With DFT (LDA), we obtain for stishovite (SiO2) (remark: doubtful: it includes the strain energy of another functional's geometry) an energy difference ΔE with respect to the P6222 phase of -106.0 meV per atom.